DFT results

PBEsol+DMFT predicts that V3Al2C2N3 (R3m) (-3% biaxial strain in the (10-10) plane) has a largest paramagnetic-state d-shell local moment at long times of 0.544 μ_B, a largest instantaneous d-shell magnetic moment of 1.834 μ_B and a mass enhancement factor of 1.439.
PBEsol+DMFT predicts that NiFe3Cr4 (P-4m2) has a largest paramagnetic-state d-shell local moment at long times of 0.510 μ_B, a largest instantaneous d-shell magnetic moment of 2.019 μ_B and a mass enhancement factor of 1.555.
PBEsol+DMFT predicts that Pd2Ni2Si (Cmmm) has a largest paramagnetic-state d-shell local moment at long times of 0.132 μ_B, a largest instantaneous d-shell magnetic moment of 0.988 μ_B and a mass enhancement factor of 1.472.
PBEsol+DMFT predicts that Pt12CuMnTa2 (I4/mmm) ((001)-plane biaxial strain: -1%) has a largest paramagnetic-state d-shell local moment at long times of 4.011 μ_B and a largest instantaneous d-shell magnetic moment of 4.099 μ_B.
PBEsol+DMFT predicts that Sc3Ti3FeBiSb (P-6) has a largest paramagnetic-state d-shell local moment at long times of 0.659 μ_B, a largest instantaneous d-shell magnetic moment of 1.913 μ_B and a mass enhancement factor of 1.272.
PBEsol+DMFT predicts that PtCoW2 (Pmmm) has a largest paramagnetic-state d-shell local moment at long times of 0.431 μ_B, a largest instantaneous d-shell magnetic moment of 1.512 μ_B and a mass enhancement factor of 1.486.
PBEsol+DMFT gives CuNi4Se8 (F-43m) a largest paramagnetic-state d-shell local moment at long times of 0.106 μ_B, a largest instantaneous d-shell magnetic moment of 1.095 μ_B and a mass enhancement factor of 1.145.
PBEsol+DMFT predicts that RhKSe2 (R-3m) (under uniaxial strain of -2% in the [0001] direction) has a largest paramagnetic-state d-shell local moment at long times of 0.006 μ_B and a largest instantaneous d-shell magnetic moment of 1.167 μ_B.
PBEsol+DMFT gives Ni4Fe3 (R3) a largest paramagnetic-state d-shell local moment at long times of 2.136 μ_B and a largest instantaneous d-shell magnetic moment of 2.541 μ_B.
PBEsol+DMFT predicts that V2NdBaO5 (P4/mmm) (in the unit cell of BaNdMn2O5) has a largest paramagnetic-state d-shell local moment at long times of 1.567 μ_B, a largest instantaneous d-shell magnetic moment of 2.125 μ_B and a mass enhancement factor of 3.321.
PBEsol+DMFT gives Co3Au3Sn2 (P-4m2) a largest paramagnetic-state d-shell local moment at long times of 0.776 μ_B, a largest instantaneous d-shell magnetic moment of 1.557 μ_B and a mass enhancement factor of 1.961.
PBEsol+DMFT predicts that AgTi (I41/amd) has a largest paramagnetic-state d-shell local moment at long times of 0.747 μ_B, a largest instantaneous d-shell magnetic moment of 1.815 μ_B and a mass enhancement factor of 1.665.